Computed values

| compound | symmetry | theory | optical absorption per unit volume of a small spherical particle in water between 400 and 700 nm [μm²/μm³] | optical absorption per unit volume of a small spherical particle in water between 700 and 1350 nm [μm²/μm³] |
|---|---|---|---|---|
| GeMnMoRh | F-43m | r2SCAN | 7.6 | 2.6 |
| ZrCo2Cu | P4/mmm | r2SCAN | 8.0 | 2.7 |
| CrMnTa2 | Fm-3m | r2SCAN | 7.9 | 5.2 |
| Cu5LaP3 | Cmcm | r2SCAN | 12 | 5.0 |
| AgLa7 | Fm-3m | r2SCAN | 14 | 2.6 |
| AlAu6Ca12 | Im-3 | r2SCAN | 39 | 6.9 |
| Pt5Rh5W2 | C2/m | r2SCAN | 7.1 | 2.4 |
| Ca3Ga4Ni4 | I-43m | r2SCAN | 23 | 6.6 |